Computed values

orthorhombic UFeAl in #63; r2SCAN; volume 17 Å³ per atom
orthorhombic KMnCl₃ in #62; r²SCAN+U+rVV10; density 2.73 g/cm³; energy above competing phases 7 meV/atom; vs measured: KMnCl3 (tetragonal perovskite): density 2.67 g/cm³ (flotation in toluene)
rhombohedral LiRuF₆ in #148; r2SCAN; density 3.74 g/cm³; energy above competing phases -103 meV/atom; cohesive energy 3.98 eV/atom
SrFe2OSe2 in Pmmn; r2SCAN; volume 21 Å³ per atom
PbCu(OH)4 in Pc; r²SCAN+rVV10; volume 10 Å³ per atom
CaCl2 in Pbca; r2SCAN; electronic permittivity by r2SCAN 2.97
rhombohedral LiCuTe in #166; HSE06; calculated least direct gap 2.27 eV
orthorhombic ZrSi₂ in #63; PBE; density 4.86 g/cm³; energy above competing phases -34 meV/atom; cohesive energy 5.77 eV/atom; states at Fermi level 0.23 per eV per atom; vs measured: density 4880 kg/m³ (orthorhombic)
trigonal Y₂CBr₂ in #156; r²SCAN+rVV10; volume 24 Å³ per atom
tetragonal ScMn₂Ge₂ in #139; r2SCAN; volume 17 Å³ per atom
cubic MgNi₂Ga in #225; PBE; formation energy -0.3 eV per atom
CuNiO(SO4) in C2/m; r²SCAN+U; largest atomic moment 1.66 μB; magnetisation 0.00 T; lead of parallel spins over the best other order -9 meV per magnetic atom
CoCdH3 in Pm-3m; r2SCAN; largest atomic moment 1.15 μB; magnetisation 0.00 T; lead of parallel spins over the best other order -146 meV per magnetic atom
monoclinic GeIr₂Se₄ in #12; r2SCAN; volume 22 Å³ per atom
monoclinic NaNi(SO₄)F in #15; r²SCAN+U; density 3.60 g/cm³; energy above competing phases -15 meV/atom
hexagonal MnIrGe in #189; r2SCAN; volume 15 Å³ per atom